First-principles data

Ge$_{11}$Si (P$\bar{4}$m2), neutral Si monovacancy (V$_{\mathrm{Si}}$), 48-atom cell by GFN1-xTB (tight binding) => computed electronic gap between occupied and empty levels 0.000 eV
yttrium oxyorthogermanate (C2/c), Si atom occupying an O lattice site (Si$_{\mathrm{O}}$) (site 5 of 5), 1 in 20 by GW (G₀W₀@r²SCAN) => computed electronic gap between occupied and empty levels 2.623 eV